formula	space group	theory	formation energy from the elements [eV/atom]
Sc₂MgO₄	Cmce	DFT (r2SCAN)	-3.38
Al₂CuZr₂	P4/mbm	PET-OMat-S (machine-learned potential)	-0.37
PtCs₂Cl₂Br₂	Pmm2	DFT (r2SCAN)	-1.54
BeZnSe2	Pna21	MACE-MPA-0 (machine-learned potential)	-0.75